Calculated properties

Compound	Symmetry	System	Theory	a-axis length [Å]	b lattice parameter [Å]	Crystallographic density D_x [g/cm³]	Mean distance to the closest neighbouring atom [Å]	Maximum distance from S to its first-shell neighbors [Å]	Volume change [%]	experiment
SeS	P2	at 3 GPa	PBE+D3(BJ)	4.839	3.831	4.419	2.219	2.318	-11.95	SeS (phase not stated) at ambient pressure: density = 3.29 g/cm³